Within HSE06 on r2SCAN geometries, a Zn atom (bonded to 3 O at 1.86 to 1.99 Å) in amorphous Ga-Zn oxide (Ga:Zn = 1:1) (defect-free, quenched sample 5) (remark: such values missed their lab check; a learned potential made the glass) is found to have a ⁶⁷Zn quadrupole coupling constant (C_Q) of 41.4 MHz. A Zn atom (bonded to 4 O; 3.40 Å from the defect) at an O vacancy holding one H (charge +1; as H on metal; the missing O was bonded to 1 Ga and 2 Zn; nearest metals Ga at 1.7 Å, Zn at 1.9 Å, Zn at 3.3 Å, Zn at 3.3 Å and Ga at 3.3 Å) in amorphous Ga-Zn oxide (Ga:Zn = 1:2) was studied in HSE06 on r2SCAN geometries (remark: such values missed their lab check; a learned potential made the glass), where its ⁶⁷Zn quadrupole coupling constant (C_Q) equals 13.3 MHz. Within LAK on r2SCAN geometries, a Zn atom (with a share of the trapped electrons; neighbours O at 1.90, 2.10 and 2.14 Å; nearest metal Zn at 2.44 Å; 2.01 Å from the defect) at an O vacancy (charge 0; the missing O was bonded to 1 In and 3 Zn; nearest metals Zn at 1.5 Å, Zn at 2.0 Å, Zn at 2.4 Å, In at 2.5 Å and Zn at 3.1 Å) in amorphous In-Zn oxide (In:Zn = 1:5) (remark: such values missed their lab check; a learned potential made the glass) is found to have a ⁶⁷Zn quadrupole coupling constant (C_Q) of -22.6 MHz and a ηQ of 0.48. A Zn atom (bonded to 4 O at 1.93 to 2.00 Å) in a-GaZnO (Ga:Zn = 1:5) (quenched structure 3, no defects) was studied in r²SCAN (remark: such values missed their lab check; a learned potential made the glass), where its ⁶⁷Zn quadrupole coupling constant (C_Q) equals 24.8 MHz and its ηQ equals 0.16. Within LAK on r2SCAN geometries, a Zn atom (bonded to 5 O; 3.39 Å from the defect) at an O vacancy holding one H (charge -1; as H on metal; the missing O was bonded to 1 In and 3 Zn; nearest metals Zn at 1.9 Å, Zn at 2.0 Å, Zn at 2.1 Å, In at 2.2 Å and Zn at 3.1 Å) in a-InZnO (In:Zn = 1:3) (remark: such values missed their lab check; a learned potential made the glass; it may ionize in a larger cell; metals trap two of the electrons, and in HSE06 such forms are almost never as stable as charge +1) is found to have a ⁶⁷Zn quadrupole coupling constant (C_Q) of 20.4 MHz. Within HSE06 on r2SCAN geometries, a Zn atom (bonded to 4 O at 1.92 to 2.16 Å) in a-InZnO (In:Zn = 1:2) (quenched structure 4, no defects) (remark: such values missed their lab check; a learned potential made the glass) is found to have a ⁶⁷Zn quadrupole coupling constant (C_Q) of 26.5 MHz.